When 2H-SiC in P6$_3$mc (+0.8% biaxial strain in the (11-20) plane) is calculated with GGA-PBEsol, the calculated lowest direct bandgap is 3.852 eV. Measurements on unstrained SiC (3C, F-43m) find a smallest direct gap of 5.8 eV (X5v-X1c critical point transition, assigned with band calculation, reflectivity).

We ran SCAN on ZnBeS$_2$ in P$\bar{4}$m2 and found that its cell volume per atom is 16.8 Å³ per atom.

We ran GGA-PBEsol on TaScS2 in P-6m2 and found that its lowest optical-branch frequency at the BZ center (negative for an imaginary mode) is -65.21 1/cm.

When WSiC$_2$ in R3m is calculated with GGA-PBEsol, the cell volume per atom is 11.5 Å³ per atom.

When Ir (+2.4% uniaxial strain along [001]) is calculated with r²SCAN, the ab-plane ρ × λ is 3.862 10⁻¹⁶ Ω m², the (ρλ)_c is 3.619 10⁻¹⁶ Ω m², the strain energy is 12.53 meV per atom and the σ$_{uniaxial}$ (tensile > 0) is 11.65 GPa.

When rutile GeO2 in P42/mnm (-3.6% biaxial strain in the (001) plane, other dimensions held) is calculated with HSE, the calculated lowest direct bandgap is 4.539 eV. When unstrained GeO2 (rutile, P42/mnm) is measured, the band gap is 4.68 eV.

We ran GGA-PBEsol on GaBAs2 in R3m (-1.5% uniaxial strain along [0001]) and found that its strain energy is 2.791 meV per atom and its σ$_{uniaxial}$ (tensile > 0) is -3.188 GPa.

We ran GGA-PBEsol on InBN$_2$ in P$\bar{4}$m2 and found that its m$_h$* (harmonic average over directions) is 0.294 m_0, its G$_{VRH}$ is 113.6 GPa, its VRH-averaged elastic modulus E is 290.7 GPa, its elastic tensor component C$_{11}$ is 397.8 GPa and its elastic tensor component C$_{12}$ is 73.34 GPa.